Simulation summary

| compound | case | theory | remark | result |
|---|---|---|---|---|
| gas-phase silylation Ti(CH3)2Cp2 + Si2H6 → Ti(SiH3)(CH3)Cp2 + SiH3CH3 | - | PW6B95-D3(BJ)//ωB97X-D3(BJ) | not checked against measurements | ΔH$_{rxn}$ at 298 K -62.0 kJ/mol |
| the gas-phase ligand exchange SiF4 + SiCl4 → SiClF3 + SiCl3F | - | PW6B95-D3(BJ)//ωB97X-D3(BJ) | not checked against measurements | ΔH$_{rxn}$ at 298 K 3.7 kJ/mol |
| gas-phase ligand exchange SiH2I2 + SiH2I2 → SiHI3 + SiH3I | - | r²SCAN-D4//ωB97X-D3(BJ) | not checked against measurements | ΔH$_{rxn}$ at 298 K 1.7 kJ/mol |
| protonolysis reaction SiH$_2$ClF(g) + HF(g) → SiH$_2$F$_2$(g) + HCl(g) | - | r²SCAN-D4//ωB97X-D3(BJ) | - | ΔH$_{rxn}$ at 298 K -50.9 kJ/mol |
| gas-phase formation of Ga(CH$_3$)$_2$F and SiF$_3$CH$_3$ from Ga(CH$_3$)$_3$ and SiF$_4$ via ligand exchange | - | ωB97M-V//ωB97X-D3(BJ) | not checked against measurements | ΔH$_{rxn}$ at 298 K -2.7 kJ/mol; ΔG$_{rxn}$ (100 °C, 1 bar) -10.0 kJ/mol; ΔG$_{rxn}$ (200 °C, 1 bar) -12.3 kJ/mol; ΔG$_{rxn}$ (300 °C, 1 bar) -14.7 kJ/mol; ΔG$_{rxn}$ (400 °C, 1 bar) -17.1 kJ/mol |
| gas-phase reaction Hf(MeCp)2(CH3)2 + SiH(NH2)3 → HfH(MeCp)2(CH3) + Si(CH3)(NH2)3 | second reactant: a molecular model of a hydride on nitride; surface modeled: silicon nitride | PW6B95-D3(BJ)//ωB97X-D3(BJ) | not checked against measurements | ΔH$_{rxn}$ at 298 K -18.4 kJ/mol |
| gas-phase oxidative addition Ru(PhEt) + PH3 → RuH(PhEt)(PH2) | PhEt: ethylbenzene | ωB97M-V//ωB97X-D3(BJ) (ωB97X-V for some structures) | this method missed its lab check on transition metals' reaction enthalpies | ΔH$_{rxn}$ at 298 K -205.6 kJ/mol; ΔG$_{rxn}$ (100 °C, 1 bar) -142.8 kJ/mol; ΔG$_{rxn}$ (200 °C, 1 bar) -125.7 kJ/mol; ΔG$_{rxn}$ (300 °C, 1 bar) -108.7 kJ/mol; ΔG$_{rxn}$ (400 °C, 1 bar) -91.9 kJ/mol |
| gas-phase protolysis Ni(CH2CHCH2)Cp + CH3SH → Ni(CH2CHCH2)(CH3S) + CpH | - | CCSD(T)//ωB97X-D3(BJ) | the same calculation in ωB97M-V missed its lab check on transition metals' reaction enthalpies; a large T1 diagnostic | ΔH$_{rxn}$ at 298 K 99.2 kJ/mol |
| gas-phase protolysis Ta((CH3)3CN)(N(CH3)2)3 + HCOOH → Ta((CH3)3CN)(N(CH3)2)2(HCOO) + HN(CH3)2 | - | PW6B95-D3(BJ)//ωB97X-D3(BJ) | the same calculation in ωB97M-V missed its lab check on transition metals' reaction enthalpies | ΔH$_{rxn}$ at 298 K -82.5 kJ/mol |
| protonolysis reaction NbCl$_5$(g) + CH$_3$SH(g) → Nb(CH$_3$S)Cl$_4$(g) + HCl(g) | - | CCSD(T)//ωB97X-D3(BJ) | the same calculation in ωB97M-V missed its lab check on transition metals' reaction enthalpies | ΔH$_{rxn}$ at 298 K 2.9 kJ/mol |
| protonolysis reaction GaH$_2$(C$_2$H$_5$)(g) + H$_2$(g) → GaH$_3$(g) + C$_2$H$_6$(g) | - | PW6B95-D3(BJ)//ωB97X-D3(BJ) | - | ΔH$_{rxn}$ at 298 K -31.2 kJ/mol |
| gas-phase protolysis Cu(dmap)2 + HI → Cu(dmap)I + Hdmap | Hdmap: 1-dimethylamino-2-propanol, dmap: 1-dimethylamino-2-propoxide | ωB97M-V//ωB97X-D3(BJ) | this method missed its lab check on transition metals' reaction enthalpies | ΔH$_{rxn}$ at 298 K -28.5 kJ/mol; ΔG$_{rxn}$ (100 °C, 1 bar) -53.7 kJ/mol; ΔG$_{rxn}$ (200 °C, 1 bar) -60.3 kJ/mol; ΔG$_{rxn}$ (300 °C, 1 bar) -66.7 kJ/mol; ΔG$_{rxn}$ (400 °C, 1 bar) -72.9 kJ/mol |